| compound | case | method | remark | result |
|---|---|---|---|---|
| cuprite Cu2O | Zn dopant on a Cu site (Zn_Cu) | HSE | spin-orbit coupling matters here, and is left out; this method missed its lab check | E(0/+1) - E_VBM 1.37 eV; E_CBM - E(0/+1) 0.66 eV |
| 2H-WSe2 | Ba dopant on a W site (Ba_W) | G₀W₀@r²SCAN + r²SCAN+rVV10 relaxation energies | not converged with the cell's size; a charge may not be stable; a doubtful quasiparticle; not checked against measurements | E(0/+1) - E_VBM 0.06 eV |
| an adatom of Na on free-standing monolayer 2H-MoTe2 | - | r²SCAN+rVV10 + SOC | a carrier spreads over the cell; such values missed their lab check | E(0/+1) - E_VBM 0.74 eV; E_CBM - E(0/+1) 0.29 eV; (+1/0) charge transition level relative to the vacuum level -4.20 eV; E(-1/0) - E_VBM 1.29 eV; E_CBM - E(-1/0) -0.25 eV; (0/-1) charge transition level relative to the vacuum level -3.66 eV |
| ferroelectric orthorhombic ZrO2 | Ir dopant on a Zr site (Ir_Zr) | r²SCAN with HSE06 band edges | spin-orbit coupling matters here, and is left out; less sure for a partly filled d or f shell; the host's gap may be too narrow | E(-3/-1) - E_VBM 3.85 eV; E_CBM - E(-3/-1) 1.65 eV |